| Crystal | Space group | Method | Result |
|---|---|---|---|
| promethium oxide (Pm₂O₃) | C2/m | r²SCAN | C11 168 GPa; C12 127 GPa; C13 75.7 GPa; C22 248 GPa; C23 98.8 GPa; C33 271 GPa |
| ordered ZrTe₀.₅S₁.₅ | C2/m | r2SCAN+rVV10 | C44 38.6 GPa; C55 23.1 GPa; C66 14.6 GPa; C15 -8.5 GPa; C25 -6.5 GPa; C35 -31.2 GPa |